{"compound": "Ca₃Lu₂Ta₂Mo₃O₂₀", "space_group": "C2/c, no. 15", "method": "HSE06", "E_f [eV/atom]": -2.86}
{"compound": "2H-WTe₂", "method": "r²SCAN+rVV10", "E_f [eV/atom]": -0.08, "lab value": "WTe2 (Pmn21): formation enthalpy -38 kJ/mol (single crystal, 298.15 K, fluorine combustion calorimetry)"}
{"compound": "TiV2O4", "space_group": "Pnma", "method": "r²SCAN+U", "E_f [eV/atom]": -2.62}
{"compound": "Rb₃Cu₂MgF₉", "space_group": "Cmcm, no. 63", "method": "r²SCAN", "E_f [eV/atom]": -2.75}
{"compound": "Hf2Al4C5", "space_group": "R-3m", "method": "r²SCAN+D4", "E_f [eV/atom]": -0.54}
{"compound": "Sn₄As₃Se", "space_group": "R3̄m, no. 166", "method": "r²SCAN", "E_f [eV/atom]": -0.11}
{"compound": "CsIn₃F₆", "space_group": "Fm3̄m, no. 225", "method": "r²SCAN+rVV10", "E_f [eV/atom]": -2.35}
{"compound": "ZrO₂", "space_group": "P4₂/nmc, no. 137", "method": "r²SCAN", "E_f [eV/atom]": -3.71, "lab value": "ZrO2 (phase not stated): formation enthalpy -1098 kJ/mol (298.15 K)"}
{"compound": "Zr₃SnO₈", "space_group": "P1, no. 1", "method": "HSE06", "E_f [eV/atom]": -3.08}
{"compound": "YTiRuO6", "space_group": "P21/m", "method": "r²SCAN", "E_f [eV/atom]": -2.61}
{"compound": "FeNi₂Cu", "space_group": "P4/mmm, no. 123", "method": "r²SCAN", "E_f [eV/atom]": -0.02}
{"compound": "Zr₈Re", "space_group": "C2/m, no. 12", "method": "r²SCAN", "E_f [eV/atom]": -0.05}
{"compound": "MgB₁₂", "space_group": "Fm3̄m, no. 225", "method": "r²SCAN", "E_f [eV/atom]": -0.01, "lab value": "MgB12 (phase not stated): formation enthalpy -221.8 kJ/mol (298 K)"}
{"compound": "CaBi2O4", "space_group": "P-1", "method": "r²SCAN", "E_f [eV/atom]": -1.85}
{"compound": "Ca2LuTaN4", "space_group": "P2/c", "method": "HSE06", "E_f [eV/atom]": -1.43}
{"compound": "TaWO₄", "space_group": "Cmmm, no. 65", "method": "r²SCAN+U", "E_f [eV/atom]": -2.54}
{"compound": "Fe₂NiSi", "space_group": "Fm3̄m, no. 225", "method": "OFR2", "E_f [eV/atom]": -0.16}
{"compound": "Ruddlesden–Popper Sr₄Ru₃O₁₀", "space_group": "Cmce, no. 64", "method": "r²SCAN", "E_f [eV/atom]": -2.18}
{"compound": "Hf₂IrAl₃", "space_group": "R3̄m, no. 166", "method": "r²SCAN", "E_f [eV/atom]": -0.78}
{"compound": "GeAsP", "space_group": "Pbam", "method": "HSE06", "E_f [eV/atom]": -0.06}
{"compound": "cryptohalite ((NH4)2SiF6)", "space_group": "Fm-3m", "method": "rev-vdW-DF2", "E_f [eV/atom]": -1.65, "lab value": "formation enthalpy -629.7 kcal/mol, or -1.606 eV/atom (298 K)"}
{"compound": "Li6RhH8", "space_group": "Fm-3m", "method": "PBEsol", "E_f [eV/atom]": -0.45}
{"compound": "HgBeSe₂", "space_group": "I4̄2d, no. 122", "method": "r²SCAN", "E_f [eV/atom]": -0.57}
{"compound": "Ba₃Cu₂Sn₂Se₈", "space_group": "Fdd2, no. 43", "method": "HSE06", "E_f [eV/atom]": -1.19}